With r2SCAN (VASP), we obtain for Se on Ge's site at the coherent twin boundary on (111) in Ge in Fd-3m (charge 0) a net atomic charge of Se from Bader analysis, site nearest the fault plane of -0.5 e, a distance from Se on the site closest to the fault plane to its nearest Ge neighbor of 2.619 Å, a Se off-site displacement (site nearest the fault plane) of 0.02 Å, a Bader charge on Se in the bulk-like region far from the fault of -0.5 e, a minimum Se–Ge distance far from the fault plane of 2.626 Å and a Se off-site displacement (far from the fault plane) of 0.00 Å.
Calculations on a vacancy of W next to a vacancy of W in 2H-WSe2 in P63/mmc (2H polytype, at the measured lattice, charge 0, atom: Se with 2 Se at 2.49 to 2.59 Å and 1 W at 2.51 Å, bonded to the defect's own Se) with r²SCAN yield a ground-state q_Bader(Se) of -0.11 e and a Bader charge difference Δq of Se (defective minus pristine crystal) of 0.43 e.
Calculations on Se on Ag's site at the top of the slip by 1/6[11-2] on (111) in Ag in Fm-3m with r²SCAN yield a net atomic charge of Se from Bader analysis, site nearest the fault plane of -0.52 e, a nearest-neighbor distance of Se on the site nearest the fault plane of 2.858 Å, a Bader charge on Se in the bulk-like region far from the fault of -0.51 e, a Se nearest-neighbour distance far from the fault plane of 2.939 Å and a relaxation volume far from the fault of 5.2 Å³.
With r²SCAN, we obtain for selenium on a nitrogen site at an I1-type (0001) stacking fault in InN in P6_3mc (charge +1) a net atomic charge of Se from Bader analysis, site nearest the fault plane of -0.94 e, a nearest-neighbor distance of Se on the site nearest the fault plane of 2.565 Å, a Bader charge on Se in the bulk-like region far from the fault of -0.95 e and a Se nearest-neighbour distance far from the fault plane of 2.563 Å.
Calculations on (0001) cleavage through a layer of substitutional Se on Co sites in Co in P6_3/mmc (4.78 Se per nm² or 1 per 4 primitive cells of the plane, neutral cell, cut between atomic planes 1.98 Å apart, with Se on the relaxed surface after cleaving) with PBEsol yield a QTAIM atomic charge q(Se) of -0.39 e, a d_min(Se-Co) of 2.345 Å, a signed perpendicular distance Δz of Se above the outermost atom of the host of 0.90 Å and a magnetic moment on the Se atom of 0.00 Bohr magnetons.
With r2SCAN (VASP), we obtain for Se on Al's site at the intrinsic stacking fault on (111) in Al in Fm-3m a net atomic charge of Se from Bader analysis, site nearest the fault plane of -1.5 e, a distance from Se on the site closest to the fault plane to its nearest Al neighbor of 2.777 Å, a Se off-site displacement (site nearest the fault plane) of 0.15 Å, a Bader charge on Se in the bulk-like region far from the fault of -1.5 e, a minimum Se–Al distance far from the fault plane of 2.854 Å and a Se off-site displacement (far from the fault plane) of 0.01 Å.
Calculations on a Se atom (in HSe; bonded to H, and to Si of the surface) of reacted H2Se (split into HSe (on Si) and H (on Si)) on clean Si(100)-p(2×2) surface with asymmetric dimers (coverage 0.85 per nm²) with r2SCAN on r2SCAN+rVV10 geometries (remark: other products may be lower) yield a ground-state partial charge on Se from Bader analysis of -0.49 e, a Bader charge of Se with the core hole (hole charge included) of -0.18 e and an adsorbate's uptake of Bader electrons in response to core ionisation (overstates the charge transfer) of 0.40.
With r²SCAN, we obtain for selenium on the ruthenium sublattice at the γ_us configuration for (10-10) slip by 1/3[-12-10] in Ru in P6_3/mmc a net atomic charge of Se from Bader analysis, site nearest the fault plane of -0.32 e, a nearest-neighbor distance of Se on the site nearest the fault plane of 2.536 Å, a Bader charge on Se in the bulk-like region far from the fault of -0.34 e, a Se nearest-neighbour distance far from the fault plane of 2.672 Å and a relaxation volume far from the fault of 2.7 Å³.
Calculations on a Se atom (bonded to 3 Ir of the surface) of reacted H2Se (split into Se (on Ir) and 2 × H (on Ir)) on uncovered (111) face of iridium (coverage 0.98 per nm²) with r2SCAN on r2SCAN+rVV10 geometries (remark: other products may be lower) yield a ground-state partial charge on Se from Bader analysis of -0.02 e, a Bader charge of Se with the core hole (hole charge included) of -0.12 e and an adsorbate's uptake of Bader electrons in response to core ionisation (overstates the charge transfer) of 1.10.
With r2SCAN (VASP), we obtain for Se substituting for As at an intrinsic stacking fault (ISF) on (111) in InAs in F-43m (charge +1) a net atomic charge of Se from Bader analysis, site nearest the fault plane of -0.8 e, a distance from Se on the site closest to the fault plane to its nearest In neighbor of 2.771 Å, a Se off-site displacement (site nearest the fault plane) of 0.00 Å, a Bader charge on Se in the bulk-like region far from the fault of -0.8 e, a minimum Se–In distance far from the fault plane of 2.769 Å and a Se off-site displacement (far from the fault plane) of 0.00 Å.
Calculations on Se substituting for Pt at an intrinsic stacking fault (ISF) on (111) in Pt in Fm-3m with r²SCAN yield a net atomic charge of Se from Bader analysis, site nearest the fault plane of 0.24 e, a nearest-neighbor distance of Se on the site nearest the fault plane of 2.424 Å, a Bader charge on Se in the bulk-like region far from the fault of 0.27 e, a Se nearest-neighbour distance far from the fault plane of 2.498 Å and a relaxation volume far from the fault of 3.8 Å³.